Q: What does DFT (r2SCAN) give for Zn on B's site in TaB2 (P6/mmm) (remark: not checked against measurements; the ideal crystal is unstable in this method)?
A: The dissolution energy of Zn with elemental bulk Zn and B as reference states is 2.65 eV.

Task: estimate the DD-PBE0 on r²SCAN geometries result for Ni_i in amorphous LaAlO$_{3}$ (charge +2, Fermi level at mid-gap, mean over cells' lowest sites) (remark: not checked against measurements; a learned potential made the glass).
Answer: solution energy referenced to the isolated Ni atom -3.35 eV

Task: estimate the RPBE on r²SCAN geometries result for substitutional titanium on the hafnium site (Ti$_{\mathrm{Hf}}$) in B$_{2}$Hf (P6/mmm) (remark: not checked against measurements; may not be converged with the cell's size).
Answer: dissolution energy of Ti with elemental bulk Ti and Hf as reference states 0.08 eV

Task: estimate the RPBE on r²SCAN geometries result for substitutional palladium on the scandium site (Pd$_{\mathrm{Sc}}$) in AlSc (Pm$\bar{3}$m) (rich limits set by the pure elements or spontaneous vacancies, ignoring other compounds) (remark: not checked against measurements; may not be converged with the cell's size).
Answer: solution energy of Pd under Sc-rich conditions, relative to bulk Pd -0.57 eV and solution energy of Pd under Al-rich conditions, relative to bulk Pd -1.44 eV

Task: estimate the DFT (r2SCAN) result for carbon at an interstitial site (C$_{\mathrm{i}}$) in Si$_{2}$Ta (P6$_{2}$22) (most stable site, C next to 2 Si and 1 Ta, C taken from CH4 with release of H2) (remark: not checked against measurements).
Answer: solution energy E$_{sol}$ excluding zero-point energy 4.80 eV and E$_{sol}$ (with ZPE) 4.27 eV

Task: estimate the DFT (r2SCAN) result for substitutional cobalt on the nitrogen site (Co$_{\mathrm{N}}$) in NTa (P$\bar{6}$2m) (rich limits set by the pure elements or spontaneous vacancies, ignoring other compounds) (remark: not checked against measurements; may not be converged with the cell's size).
Answer: solution energy of Co under Ta-rich conditions, relative to bulk Co 3.96 eV and solution energy of Co under N-rich conditions, relative to bulk Co 6.66 eV

Q: What does PBEsol on r²SCAN geometries give for an extra Mo atom in amorphous SrTiO3 (charge +5, Fermi level at mid-gap, mean over cells' lowest sites) (remark: not checked against measurements; a learned potential made the glass; this method may prefer other sites)?
A: The solution energy with respect to elemental bulk Mo is -0.30 eV and the solution energy referenced to the isolated Mo atom is -7.42 eV.

Q: What does PBEsol on r²SCAN geometries give for an extra Re atom in amorphous Hf41Si11N48 (relaxed from the largest voids, mean over sites) (remark: not checked against measurements; a learned potential made the glass)?
A: The solution energy with respect to elemental bulk Re is 1.00 eV.

Task: estimate the PBEsol on r²SCAN geometries result for an extra Ru atom in amorphous TeO2 (charge +3, Fermi level at mid-gap, mean over cells' lowest sites) (remark: not checked against measurements; a learned potential made the glass).
Answer: solution energy with respect to elemental bulk Ru 1.71 eV and solution energy referenced to the isolated Ru atom -6.05 eV

Q: What does DFT (r2SCAN) give for substitutional sodium on the molybdenum site (Na$_{\mathrm{Mo}}$) in CMo (P$\bar{6}$m2) (remark: not checked against measurements)?
A: The dissolution energy of Na with elemental bulk Na and Mo as reference states is 5.75 eV.

Task: estimate the RPBE on r²SCAN geometries result for substitutional beryllium on the molybdenum site (Be$_{\mathrm{Mo}}$) in Mo$_{3}$Si (Pm$\bar{3}$n) (remark: not checked against measurements).
Answer: dissolution energy of Be with elemental bulk Be and Mo as reference states 1.35 eV

Task: estimate the r²SCAN+rVV10 on r²SCAN geometries result for Co_i in amorphous Si$_{4}$O$_{5}$N$_{2}$ (charge +1, Fermi level at mid-gap, mean over cells' lowest sites) (remark: not checked against measurements; a learned potential made the glass).
Answer: solution energy with respect to elemental bulk Co 1.85 eV and solution energy referenced to the isolated Co atom -3.05 eV

Task: estimate the PBEsol on r²SCAN geometries result for V on Al's site in IrAl (Pm-3m) (remark: not checked against measurements).
Answer: dissolution energy of V with elemental bulk V and Al as reference states 1.69 eV

Task: estimate the r²SCAN on r²SCAN+rVV10 geometries result for one Kr atom in amorphous MgSiO3 (at one cell's lowest site, centred 2.33 Å from the nearest atom of the undisturbed glass, closest contact Kr to O 2.74 Å) (remark: not checked against measurements; a learned potential made the glass; bonds of the glass change).
Answer: energy of solution from the gas phase (negative if energetically favourable) 1.09 eV

Task: estimate the RPBE on r²SCAN geometries result for substitutional indium on the tantalum site (In$_{\mathrm{Ta}}$) in CTa$_{2}$ (P$\bar{3}$m1) (rich limits set by the pure elements or spontaneous vacancies, ignoring other compounds) (remark: not checked against measurements).
Answer: solution energy of In under Ta-rich conditions, relative to bulk In 3.42 eV and solution energy of In under C-rich conditions, relative to bulk In 2.43 eV

Q: What does DFT (r2SCAN) give for Ga_i in amorphous Pd$_{80}$Si$_{20}$ (relaxed from the largest voids, mean over sites) (remark: not checked against measurements; a learned potential made the glass)?
A: The solution energy with respect to elemental bulk Ga is -0.92 eV.